r2SCAN ΔSCF on r2SCAN+rVV10 geometries predicts that a surface O atom (bonded to H and Si, and to W of the adsorbate; donating an H bond to O; 0.1 Å below the adsorbate-free surface's top heavy atom) beside the adsorbed product of the step O-WCl4* + AlHMe2 → O-WHCl3* + AlMe2Cl (earlier: WCl5 binds at O-H and loses Cl as HCl) on α-cristobalite SiO2(101) with 4.9 single silanols per nm² (coverage 0.61 per nm²) (remark: its lab check passed, but had no case like this; the product may have lower forms) has an O 1s binding energy (referenced to the vacuum level of the adsorbate-free surface, calibrated to one measured line) of 538.79 eV, an oxygen 1s core-electron binding energy shift (ΔCEBE) from the same level in the substrate of 0.81 eV, an initial-state contribution to the O 1s core-level shift relative to the substrate peak of 0.75 eV and a final-state contribution to the O 1s core-level shift relative to the substrate peak of 0.06 eV.